Simulation summary

Q: What does ωB97X-D3(BJ) give for the post-reactive complex for ZrF4 + SiH2Cl2 → Zr(SiHCl2)F3 + HF (silylation, gas phase) (S = 0)?
A: The r_Zr–F (bond cleaved in the reaction) is 2.32 Å, the MBO(Zr–F) for the bond broken during the reaction is 0.25, the r_H–Si (bond cleaved in the reaction) is 2.70 Å, the MBO(H–Si) for the bond broken during the reaction is 0.00, the zirconium–silicon distance for the bond that the reaction forms is 2.77 Å and the Zr-Si MBO (bond formed on reaction) is 0.78.